At the r2SCAN+rVV10 level, the reaction Al-O + H2 → Al-H + H-O of one molecule with one Al-O bond in non-crystalline Al3O3N (at one 1.79 Å bond picked as typical, with the attacked Al bonded to 2 O and 2 N, and the leaving O to 3 Al at angles of 119° and 139° to the bond, with the molecule beside it, before it reacts) (remark: a learned potential made the glass) shows a distance from the attacked Al to the leaving O of 1.80 Å, a distance from the attacked Al to the molecule's attacking H of 3.34 Å, a distance from the molecule's attacking H to the transferred H of 0.75 Å and a distance from the leaving O to the transferred H of 1.77 Å. At the r2SCAN+rVV10 level, the reaction Al-O + NH3 → Al-NH2 + H-O of one molecule with one Al-O bond in amorphous Al2SiO5 (at one 1.72 Å bond picked for a low transition state and for a low product, with the attacked Al bonded to 4 O, and the leaving O to 2 Al at an angle of 169° to the bond, in the product) (remark: a learned potential made the glass; other bonds change too; the attacked bond doesn't fully break) shows a distance from the attacked Al to the leaving O of 1.86 Å, a distance from the attacked Al to the molecule's N of 1.91 Å, a distance from the molecule's N to the transferred H of 3.86 Å and a distance from the leaving O to the transferred H of 0.99 Å.